Computed values

| crystal | symmetry | method | result |
|---|---|---|---|
| Sc2HfNiIr2Al3 | Amm2 | r²SCAN | dNN(Ni–Al) 2.44 Å; dNN(Ir–Al) 2.67 Å; dNN(Hf–Ir) 2.71 Å; dNN(Sc–Ir) 2.78 Å |
| monoclinic Ni₅As | C2/m | r²SCAN | dNN(Ni–As) 2.43 Å; Ni–Ni nearest-neighbor distance 2.44 Å |
| trigonal KFeRhCl₆ | P312 | r2SCAN+U+rVV10 | dNN(Rh–Cl) 2.35 Å; dNN(Fe–Cl) 2.48 Å; dNN(K–Cl) 3.07 Å |
| orthorhombic LiAgZn₂F₈ | Cmmm | r²SCAN | dNN(Ag–F) 1.97 Å; dNN(Zn–F) 1.98 Å; dNN(Li–F) 2.01 Å |
| Na3NbBr7 | Cm | r2SCAN+rVV10 | dNN(Nb–Br) 2.55 Å; dNN(Na–Br) 2.73 Å |
| Ti3SnC2 MAX phase | P63/mmc | r²SCAN | dNN(Ti–C) 2.09 Å; dNN(Ti–Sn) 2.96 Å |
| monoclinic HfMo₄ | C2/m | r²SCAN | Mo–Mo nearest-neighbor distance 2.67 Å; dNN(Hf–Mo) 2.79 Å |
| monoclinic ZrCuZn₁₁ | C2/m | r²SCAN | dNN(Cu–Zn) 2.49 Å; Zn–Zn nearest-neighbor distance 2.51 Å; dNN(Zr–Zn) 3.01 Å |
| CsP2SeO8 | C2/m | r²SCAN | dNN(P–O) 1.48 Å; dNN(Se–O) 1.91 Å; dNN(Cs–O) 3.10 Å |
| Sr8Bi4H2O | I4/mmm | r2SCAN+rVV10 | dNN(Sr–H) 2.46 Å; dNN(Sr–O) 2.48 Å; dNN(Bi–H) 3.34 Å; dNN(Sr–Bi) 3.35 Å |
| hexagonal Gd₃NiAlS₇ | P6₃ | r²SCAN | dNN(Al–S) 2.23 Å; dNN(Ni–S) 2.43 Å; dNN(Gd–S) 2.78 Å |
| monoclinic Cs₃Dy₂US₆ | C2/m | r2SCAN+rVV10 | dNN(Dy–S) 2.77 Å; dNN(U–S) 2.83 Å; dNN(Cs–S) 3.44 Å |
| Sr2ZrF8 | C2/m | r²SCAN | dNN(Zr–F) 2.04 Å; dNN(Sr–F) 2.46 Å |
| tetragonal Sr₂ScAg₃Sb₄ | P-4m2 | r2SCAN+rVV10 | dNN(Ag–Sb) 2.70 Å; dNN(Sc–Sb) 2.88 Å; dNN(Sr–Ag) 3.56 Å |
| orthorhombic CrFe₃B₂ | Fmm2 | r²SCAN | B–B nearest-neighbor distance 2.11 Å; dNN(Fe–B) 2.16 Å; dNN(Cr–B) 2.17 Å |
| Ti2Ni2Ga | P42/mnm | r²SCAN | Ni–Ni nearest-neighbor distance 2.42 Å; dNN(Ti–Ni) 2.42 Å; dNN(Ni–Ga) 2.62 Å |
| trigonal YbAl₂C₂ | P-3m1 | r²SCAN | dNN(Al–C) 2.05 Å; dNN(Yb–C) 2.65 Å |
| LaFe2Ni3 | P6/mmm | r²SCAN | dNN(Fe–Ni) 2.44 Å; dNN(La–Fe) 2.98 Å |
| hexagonal EuAg₅ | P6/mmm | r²SCAN | Ag–Ag nearest-neighbor distance 2.82 Å; dNN(Eu–Ag) 3.25 Å |
| CrRhIr3 | Cm | r²SCAN | dNN(Cr–Ir) 2.65 Å; Ir–Ir nearest-neighbor distance 2.66 Å; dNN(Rh–Ir) 2.67 Å |
| Li5NiCl8 | Cmmm | r2SCAN+U | dNN(Ni–Cl) 2.27 Å; dNN(Li–Cl) 2.48 Å |
| monoclinic Cs₃RhBr₆ | C2/m | r2SCAN+rVV10 | dNN(Rh–Br) 2.49 Å; dNN(Cs–Br) 3.39 Å |
| tetragonal Ba₂Au₄SnBi₃ | P-4m2 | r2SCAN+rVV10 | dNN(Au–Bi) 2.79 Å; dNN(Au–Sn) 2.85 Å; dNN(Ba–Au) 3.65 Å |
| tetragonal LaPd₂Au₄ | I4/mmm | r²SCAN | Pd–Pd nearest-neighbor distance 2.72 Å; Au–Au nearest-neighbor distance 2.77 Å; dNN(La–Au) 3.01 Å |